{"compound": "V5Si", "space_group": "Cmmm", "system": "(010) surface, 18.3 Å film", "method": "optB88-vdW", "vacuum work function [eV]": 4.68}
{"compound": "Ir-Ni compound Ir3Ni4", "space_group": "I4/mmm", "system": "Rh incorporated on the Ir sublattice (next to 8 Ir and 4 Ni), 1 of 15 replaced", "method": "PET-OMat-S (machine-learned potential)", "substitution energy E_sub [eV]": -0.03}
{"compound": "Fe5Ir4", "space_group": "I4/mmm", "method": "HSE06 hybrid DFT", "remark": "not the ground state", "atomic volume [Å3/atom]": 13.5}
{"compound": "ordered Hf0.2Ti0.8N(110) surface", "space_group": "I4/mmm", "system": "film 6.4 angstroms in thickness", "method": "DFT (PBEsol)", "specific surface energy [J/m²]": 1.46}
{"compound": "ordered ZnS0.8Te0.2(100) surface", "space_group": "I-4", "system": "film 17.4 angstroms in thickness", "method": "r2SCAN+D3(BJ)", "computed band-gap energy [eV]": 2.06}
{"compound": "lanthanum copper nickel germanide LaCuNiGe2", "space_group": "Cmme", "system": "Si incorporated on the Ge sublattice (5-fold site), 1 of 12 replaced", "method": "DFT (PBEsol)", "substitution energy E_sub [eV]": -0.07}
{"compound": "SnZr4Se5Te5", "space_group": "P3m1", "system": "Bi incorporated on the Te sublattice (site 5 of 5), 1 of 15 replaced", "method": "r2SCAN meta-GGA", "D(E) averaged from about 0.4 eV below to about 0.4 eV above EF [states/eV per atom]": 0.263}
{"compound": "Ru-Cu-Al compound RuCu2Al3", "space_group": "P4/mmm", "system": "(101) face, film 14.2 angstroms in thickness", "method": "DFT-LDA", "computed band-gap energy [eV]": 0.00}
{"compound": "Ti-Rh-Cu-Sn compound TiRhCuSn", "space_group": "F-43m", "system": "(110) face, film 6.6 angstroms in thickness", "method": "r2SCAN+SOC", "remark": "doubtful: it includes the strain energy of another functional's geometry", "specific surface energy [J/m²]": 1.48}
{"compound": "Co-Pt compound CoPt2", "space_group": "P-62m", "system": "(10-10) face, film 18.9 angstroms in thickness", "method": "r2SCAN meta-GGA", "D(E) averaged from about 0.2 eV below to about 0.2 eV above EF [states/eV per atom]": 0.763, "electron spin polarization in an energy window around EF [%]": -63.01, "max. atomic spin moment ms [μ_B]": 2.310}
{"compound": "Ti3V2Al", "space_group": "Cmmm", "method": "r2SCAN+D3(BJ)", "heat of formation [eV/atom]": -0.09}
{"compound": "Mg-In compound MgIn2", "space_group": "Cm", "system": "(010) face, film 10.0 angstroms in thickness", "method": "HSEsol", "remark": "doubtful: it includes the strain energy of another functional's geometry", "specific surface energy [J/m²]": 0.58}
{"compound": "ordered Sn0.5Ge3.5C", "space_group": "I-4m2", "method": "DFT (PBEsol)", "remark": "doubtful", "D(E) averaged from about 0.2 eV below to about 0.2 eV above EF [states/eV per atom]": 0.152}
{"compound": "wurtzite-derived WZn3N4", "system": "Ta incorporated on the W sublattice, 1 of 4 replaced", "method": "r2SCAN meta-GGA", "unit-cell parameter a [Å]": 6.523, "b [Å]": 5.645, "unit-cell parameter c [Å]": 5.315, "⟨d⟩ from the doped site to its 4 NNs [Å]": 1.942, "ΔV_atom/V_atom [%]": 0.461}
{"compound": "copper tin bromide Cu2SnBr6", "system": "neutral Sn antisite on the Cu site in a sheet, 36-atom supercell", "method": "r2SCAN+D3(BJ)", "remark": "doubtful", "total magnetization of the cell [μ_B]": 0.200, "max. atomic spin moment ms [μ_B]": 0.016}
{"compound": "CaYAuSeTe2", "space_group": "Cmcm", "system": "Co substituting for Au, 1 in 6", "method": "r2SCAN+rVV10", "remark": "doubtful: the run may have ended in a false, metastable or unconverged electronic or spin state", "substitution energy E_sub [eV]": 0.35}
{"compound": "Ta-Mo-Ru-Co compound Ta4Mo2RuCo", "space_group": "R-3m", "system": "W incorporated on the Mo sublattice, 1 of 8 replaced", "method": "MACE-MPA-0 (machine-learned potential)", "substitution energy E_sub [eV]": 0.41}
{"compound": "hafnium titanium niobium silicide Hf2TiNbSi8", "space_group": "C222", "method": "HSE06 hybrid DFT", "D(E) averaged from about 0.4 eV below to about 0.4 eV above EF [states/eV per atom]": 0.208}
{"compound": "ScNi8P2", "space_group": "C2/m", "system": "(001) surface, 20.2 Å film", "method": "vdW-DF3-opt1", "vacuum work function [eV]": 4.88}
{"compound": "PdRhRu12", "space_group": "P2/m", "method": "SG4", "D(E) averaged from about 0.4 eV below to about 0.4 eV above EF [states/eV per atom]": 1.073, "formation energy referenced to the R-3m phases of PdRu6 and RhRu6 [meV/atom]": 7.583}
{"compound": "MgHg5SeTe5", "space_group": "P1", "system": "Sb substituting for Te (site 2 of 5), 1 in 15", "method": "HSE06 hybrid DFT", "computed E_LUMO − E_HOMO [eV]": 0.000}
{"compound": "ordered Si0.5Ge0.5", "space_group": "P-4m2", "system": "C incorporated on the Ge sublattice (next to 2 Ge and 2 Si), 1 of 32 replaced", "method": "AM05", "computed widest DOS gap near the Fermi level EF [eV]": 0.343, "computed E_LUMO − E_HOMO [eV]": 0.343, "experiment": "Si0.5Ge0.5 (alloy, amorphous): optical gap = 1.45 eV (film, hydrogenated a-Si,Ge:H, about 50 at.% Ge, glow discharge, Tauc plot)"}
{"compound": "aluminum nitride AlN", "system": "Li incorporated on the Al sublattice, 1 of 36 replaced", "method": "r2SCAN+D3(BJ)", "total magnetization of the cell [μ_B]": 2, "max. atomic spin moment ms [μ_B]": 0.454}
{"compound": "La-Pd-Sn compound La2Pd6Sn", "space_group": "P-3m1", "system": "(10-10) face, film 9.9 angstroms in thickness", "method": "HSE06 hybrid DFT", "vacuum work function [eV]": 3.25}